wurtzite gallium(III) nitride, defect pair of Be incorporated on the Ga sublattice and Mn incorporated on the Ga sublattice, charge +1, spin 1, about Cs symmetry, nucleus: Mn with 4 N at 1.72 to 1.84 Å, part of the defect and with the most spin
functional: HSE06
remark: not checked against measurements
e²Qq/h (⁵⁵Mn): -17.0 MHz
nuclear quadrupole coupling asymmetry η: 0.11